Computed values

DFT (LDA) predicts that an SnS-type monolayer of Si2STe (Si and S above, Si and Te below) (relaxed from a polar start) (remark: not checked against measurements; another form is lower than the polar one) has a lattice constant along the armchair direction of 4.128 Å, a lattice parameter (zigzag) of 3.796 Å, a vertical centre-to-centre distance between the highest and lowest atoms of 2.61 Å, an off-center displacement of the metal ions along the armchair axis of 0.378 Å and a voltage of the top-side vacuum with respect to the bottom-side vacuum of -0.252 V.
DFT-PBEsol gives monolayer SnGeSe$_{2}$ in the SnS structure, Ge and Se on top, Sn and Se at the bottom (structural relaxation initialized in a polar state) (remark: not checked against measurements) a lattice constant along the armchair direction of 4.247 Å, a lattice parameter (zigzag) of 4.073 Å, a vertical centre-to-centre distance between the highest and lowest atoms of 2.68 Å, an off-center displacement of the metal ions along the armchair axis of 0.259 Å, a 2D polarization (in-plane) of 252 pC/m and a voltage of the top-side vacuum with respect to the bottom-side vacuum of -0.395 V.